[ωB97X-D3(BJ)] SiH(CH₃)₃ + OH → Si(CH₃)₃ + H₂O (abstraction, gas phase): length of the new oxygen–hydrogen bond in the second reaction product = 0.96 Å, Mayer bond order between the newly bonded O and H atoms in the second product = 1.00, q_Hirshfeld(O) in product 2 = -0.33 e
[ωB97X-D3(BJ)] transition state of the gas-phase oxidative addition MoCp(CO)(NO) + H2O → MoHCp(OH)(CO)(NO), singlet-state reaction: distance between the O and H atoms of the bond being broken = 1.46 Å, O-H Mayer bond order (breaking bond) = 0.27, length of the forming Mo–O bond = 2.13 Å, Mo–O Mayer bond order (forming bond) = 0.63, length of the forming Mo–H bond = 1.73 Å, Mo–H Mayer bond order (forming bond) = 0.47
[ωB97X-D3(BJ)] the reactant complex of the gas-phase oxidative addition RhCp + H2O → RhHCp(OH), triplet: interatomic distance R(O-H) for the bond cleaved during the reaction = 0.97 Å, O-H Mayer bond order (bond broken by the reaction) = 0.97, distance between the Rh and O atoms that become bonded in the reaction = 2.28 Å, Mayer bond order of the Rh–O bond formed in the reaction = 0.23, distance between the Rh and H atoms that become bonded in the reaction = 2.70 Å, Mayer bond order of the Rh–H bond formed in the reaction = 0.00
[ωB97X-D3(BJ)] reactant complex (RC) of the oxidative addition MoCl₄(g) + CH₃OH(g) → MoH(CH₃O)Cl₄(g), S = 1: interatomic distance R(O-H) for the bond cleaved during the reaction = 0.97 Å, O-H Mayer bond order (bond broken by the reaction) = 0.94, distance between the Mo and O atoms that become bonded in the reaction = 2.26 Å, Mayer bond order of the Mo–O bond formed in the reaction = 0.28, distance between the Mo and H atoms that become bonded in the reaction = 2.76 Å, Mayer bond order of the Mo–H bond formed in the reaction = 0.00
[ωB97X-D3(BJ)] first-order saddle point along the gas-phase oxidative-addition pathway from Ru(CO)₄ + H₂O to RuH(OH)(CO)₄, singlet-state reaction: distance between the O and H atoms of the bond being broken = 1.43 Å, O-H Mayer bond order (breaking bond) = 0.28, length of the forming Ru–O bond = 2.15 Å, Ru–O Mayer bond order (forming bond) = 0.50, length of the forming Ru–H bond = 1.67 Å, Ru–H Mayer bond order (forming bond) = 0.60
[ωB97X-D3(BJ)] transition state of the gas-phase oxidative addition Ir(acac)(cod) + H2O → IrH(acac)(cod)(OH), singlet path; acac: acetylacetonate, cod: 1,5-cyclooctadiene: distance between the O and H atoms of the bond being broken = 1.42 Å, O-H Mayer bond order (breaking bond) = 0.34, length of the forming Ir–O bond = 2.14 Å, Ir–O Mayer bond order (forming bond) = 0.58, length of the forming Ir–H bond = 1.62 Å, Ir–H Mayer bond order (forming bond) = 0.59
[ωB97X-D3(BJ)] Co(CO)₃ + H₂O → CoH(OH)(CO)₃ (gas phase, oxidative addition): oxygen–hydrogen distance across the broken bond in the product = 2.30 Å, Mayer bond order (MBO) of the cleaved O–H bond in the product = 0.03, length of the newly formed Co–O bond in the product = 1.83 Å, Mayer bond order of the new Co-O bond in the product = 0.99, length of the newly formed Co–H bond in the product = 1.46 Å, Mayer bond order of the new Co-H bond in the product = 0.79
[ωB97X-D3(BJ)] W(CO)₅ + H₂O → WH(OH)(CO)₅ (gas phase, oxidative addition): oxygen–hydrogen distance across the broken bond in the product = 3.64 Å, Mayer bond order (MBO) of the cleaved O–H bond in the product = 0.04, length of the newly formed W–O bond in the product = 2.06 Å, Mayer bond order of the new W-O bond in the product = 0.91, length of the newly formed W–H bond in the product = 1.75 Å, Mayer bond order of the new W-H bond in the product = 0.65
[ωB97X-D3(BJ)] SiH₃CH₃ + OH → SiH₂CH₃ + H₂O (abstraction, gas phase): length of the new oxygen–hydrogen bond in the second reaction product = 0.96 Å, Mayer bond order between the newly bonded O and H atoms in the second product = 1.00, q_Hirshfeld(O) in product 2 = -0.33 e
[ωB97X-D3(BJ)] transition state of the gas-phase oxidative addition WCp2 + CH3OH → WH(CH3O)Cp2, on the triplet potential energy surface: distance between the O and H atoms of the bond being broken = 1.59 Å, O-H Mayer bond order (breaking bond) = 0.21, length of the forming W–O bond = 2.73 Å, W–O Mayer bond order (forming bond) = 0.30, length of the forming W–H bond = 1.74 Å, W–H Mayer bond order (forming bond) = 0.67